Computed values

- Sc7P3 (P63mc): r²SCAN+rVV10 (remark: the magnetic order is undecided) magnetization M 0.11 μB per atom
- Nb4Co2N (Fd-3m): r2SCAN magnetization M 0.43 μB per atom
- Mn12Fe17 (I-43m): r2SCAN magnetization M 1.58 μB per atom
- scheelite-type AgReO4: r2SCAN magnetization M 0.00 μB per atom